Simulation summary

alpha-quartz silica, interstitial As atom (As_i) by hybrid DFT (HSE06) (remark: a lower state may be missing; a charge may not be stable; this method missed its lab check on levels) → zero-phonon energy for electron capture at a centre of charge +1 4.71 eV, reorganization energy for electron capture by the q = +1 defect 1.76 eV, ⟨ħω⟩ (e⁻ capture, initial q = +1) 56 meV, classical electron capture barrier for charge state +1 1.24 eV, peak photon energy emitted if electron capture by the +1 charge state is radiative 2.95 eV, full width at half maximum of the emission band at 300 K for electron capture at charge +1 0.83 eV
Pu2C3-type lanthanum sesquicarbide, r²SCAN geometry by r2SCAN + SOC + Boltzmann transport with a constant mean free path (remark: the same calculation in r2SCAN missed its lab check) → Hall carrier density at 295 K from the absolute value of the average Hall coefficient 2.11 ×10²² cm⁻³, ratio of Hall mobility to mean free path (in nm) at 295 K 0.580 cm2/V·s
O2* ⟶ 2 O* on NbSi2(10-12) with Si termination by rev-vdW-DF2 (remark: this method missed its lab check; it probably has a faster way to split; no saddle, as the path falls straight to the products; the top lies below the separated reactants or products) → energy barrier of the proposed pathway from the adsorbed reactant -0.10 eV, Ea,app along the proposed path (gas-phase reactant as reference) -2.73 eV
otherwise H-saturated Si(001)(2×1) containing SB steps without rebonding, reaction GaCl3(g) → GaCl2* + Cl* (dissociative adsorption) at two neighbouring atoms of a step's edge (bare Si and bare Si), 4.73 nm² supercell by RPBE//r2SCAN+rVV10 (remark: r2SCAN+rVV10 missed its lab check on barriers; a barrierless path may exist; a higher saddle may lie on the way; a spin crossing wasn't calculated; the saddle covers only a later part of the step) → forward barrier from the beginning of the reaction path -0.04 eV, ΔETS with reactants at infinite separation as reference -1.42 eV, reverse reaction barrier 0.40 eV, Ea,overall (largest energy increase from any state to a later one) 0.00 eV
amorphous InGaZnO4, O atom (bonded to 2 In, 1 Ga and 1 Zn; 3.16 Å from the defect) at an O vacancy (charge 0; the missing O was bonded to 3 In and 1 Ga; nearest metals In at 1.9 Å, In at 2.0 Å, In at 2.5 Å, Ga at 2.5 Å and Ga at 2.9 Å) by HSE06 on r2SCAN geometries (remark: such values missed their lab check; a learned potential made the glass) → ¹⁷O QCC (C_Q) 3.11 MHz
chlorine adatom on the (111) surface of copper by rev-vdW-DF2 → minimum bond length from adsorbed-species chlorine to surface copper 2.38 Å
amorphous phase of In-Ga-Zn-O with 1:3:6 cation stoichiometry, Zn atom (bonded to 4 O; 3.90 Å from the defect) at an O vacancy (charge 0; the missing O was bonded to 1 Ga and 3 Zn; nearest metals Zn at 2.1 Å, Zn at 2.1 Å, Zn at 2.5 Å, Ga at 2.6 Å and Ga at 3.1 Å) by LAK on r2SCAN geometries (remark: such values missed their lab check; a learned potential made the glass; the sign means little, as η is near 1) → ⁶⁷Zn quadrupole coupling constant (C_Q) 16.2 MHz
Ag_2 cluster on uncovered β-Si3N4(0001), lowest-energy isomer identified, without surface reaction by HSE06+D3(BJ)//r2SCAN+rVV10 (remark: the same calculation in r2SCAN+rVV10 missed its lab check; the surface is metastable, as it has a lower form; the flat form isn't level) → average adatom–adatom binding energy per atom of the cluster, isolated-adatom reference (positive = attractive) 0.15 eV, dissociation energy for loss of one atom as an isolated adatom 0.29 eV, Eb = (E_slab + n E_atom − E_cluster/slab)/n 2.43 eV
an interstitial O at the 180° domain wall on (010) in polar orthorhombic (Pca21) HfO2, with the tetragonal pattern reversed and the polar layers in register, which is locally Pbca, charge -2, defect at (0, 0, 0.5) of the non-polar parent's cell, one defect per 53 Å² of wall by LDA on r2SCAN+rVV10 geometries (remark: not checked against measurements; the defect partly reverses its neighbours; the defect changes its form as the wall passes; uncorrected for its images' field, which can attract the wall) → absolute domain-to-domain energy difference of the defect 0.000 eV
(111) surface of TiN with a full oxygen overlayer where the next nitrogen layer would lie and hydrogen on every third oxygen atom, F atom (bonded to Hf; accepting an H bond from O; one of 3 alike) of intact adsorbed HfF4, adsorption density 1.08 nm⁻² by PBEsol ΔSCF on r2SCAN+rVV10 geometries (remark: not checked against measurements; an idealized termination) → BE(F 1s) + Φ(adsorbate-free surface) − BE(F 1s, F bonded to Hf in HfF4 gas) -3.04 eV
a-MoO3 with 4.1 OH/nm² (Mo native oxide model), inhibitor layer of aniline (bound by aniline + OH* → C6H6N* + H2O), grafting density 0.7 molecules/nm², 1.46 nm² simulation cell by r2SCAN+rVV10 (remark: one patch of a glass that a learned potential made; this layer may not form) → mean d_N-Mo at the adsorbate-surface interface 1.92 Å, mean net Bader charge of the largest adsorbed fragment per molecule -0.09 e, inhibitor-induced change in the dipole moment of the cell, relative to the uninhibited surface, positive if its positive end points away from the surface 0.61 e Å
bare Ru(0001) surface, reaction MoO2Cl2 → MoOCl* + O* + Cl* (in which further bonds part too), surface cell area 1.01 nm² by r2SCAN+rVV10 (remark: this method missed its lab check on barriers; a higher saddle may lie on the way; the adsorbed molecule has a nearly broken bond; the saddle may be that of another motion) → activation barrier from the adsorbed state 0.59 eV